First-principles data

| compound | symmetry | case | functional | remark | principal ⁴⁷Ti hyperfine value (smallest in size) [MHz] | principal ⁴⁷Ti hyperfine value (middle in size) [MHz] | principal ⁴⁷Ti hyperfine value (largest in size) [MHz] | core-polarization part of the isotropic ⁴⁷Ti hyperfine coupling [MHz] |
|---|---|---|---|---|---|---|---|---|
| rutile TiO2 | P42/mnm | Os on Ti's site, charge 0, spin 1, about D2h symmetry, nucleus: Ti with 6 O at 1.92 to 1.97 Å, 3.59 Å from the atom with the most spin, mean of 4 alike | HSE | hardly checked against measurements for such a metal | 0.27 | 0.40 | 0.55 | 0.07 |